Q: What does HSE06 ΔSCF on r2SCAN+rVV10 geometries give for a surface N atom (bonded to 2 Si, and to Si of the adsorbate; 0.2 Å below the adsorbate-free surface's top heavy atom; N-Si 1.73 to 1.74 Å, N-adsorbate Si 1.76 Å) beside reacted Si2H6 (split into SiH2 (on N and Si), H (on Si) and SiH3 (on N and Si)) on bare (0001) face of beta-Si₃N₄ (adsorbate coverage of 0.67 per nm²) (remark: its lab check passed, but had no case like this; the surface is metastable, as it has a lower form; other products may be lower)?
A: The core-level N 1s binding energy (from the vacuum level of the adsorbate-free surface, calibrated to one measured line) is 402.99 eV and the core-level N 1s binding-energy shift (relative to the substrate's own line) is 0.33 eV.